We ran PBEsol on a neutral Si vacancy (next to 4 Mo, 5 Si and 1 W) in WMo2Si6 (C222) (36-atom cell) and found that its mean outward displacement of first-shell atoms from the defect site is -0.056 Å and its largest host-atom relaxation distance is 0.183 Å.

We ran r2SCAN+rVV10 on a neutral Te vacancy defect (Va_Te) (site 6 of 7) in Mo₂V₂SeTe₇ (P3m1) (cell size N_atoms = 36) and found that its mean outward displacement of first-shell atoms from the defect site is 0.490 Å and its largest host-atom relaxation distance is 1.696 Å.

When a neutral Al vacancy defect (VAl) in gallium aluminum nitride GaAlN₂ (P3m1) (cell size N_atoms = 36) is calculated with PBEsol, the mean outward displacement of first-shell atoms from the defect site is 0.227 Å and the largest host-atom relaxation distance is 0.233 Å.

We ran r2SCAN on neutral Ta on the W site (TaW) in tantalum tungsten carbide TaW₂C₃ (P6̄m2) (cell size N_atoms = 24) and found that its mean outward displacement of first-shell atoms from the defect site is 0.032 Å and its largest host-atom relaxation distance is 0.036 Å.